α-Al2O3 (space group R-3c), C on O's site, net spin 0 μB at charge +4 and 1 μB at charge +3
functional: DD-r2SCAN
remark: it has rearranged away from the named sites; the same atoms are lower as another defect; an unsure charge correction; such values missed their lab check
emission FWHM at 0 K for electron capture in charge state +4: 0.89 eV